DFT results

- ordered LaIn₀.₅Ga₀.₅CO (P3m1, trigonal): RPA@r2SCAN (remark: doubtful: it includes the strain energy of another functional's geometry) formation enthalpy -1.22 eV per atom
- TiSn₃S₄Se₄ (Pm, monoclinic): r2SCAN+rVV10 shortest Ti–neighbor distance in the first coordination shell 2.427 Å, longest Ti–X distance (X = first-shell neighbor) 2.661 Å
- Li₂O (Pnma, orthorhombic), -1.5% uniaxial strain along [001]: r2SCAN meta-GGA direction-averaged hole mass m_h (harmonic mean) 1.567 m_e
- SrZn3Ga (I4mm), +1.5% biaxial strain in the (110) plane, other dimensions held: DFT (PBEsol) calculated band gap E_g 0.00 eV